Simulation summary

According to HSE06, AgPd$_{3}$Hf$_{2}$ (P4mm, tetragonal) (uniaxially strained by -0.5% along [001]) (remark: without LO-TO splitting) has an ω$_{max}$(Γ) of 189 1/cm.

According to r2SCAN+SOC, ZnCu$_{2}$SiS$_{2}$Te$_{2}$ (C2, monoclinic) has a calculated E$_{gap}$ of 1.03 eV.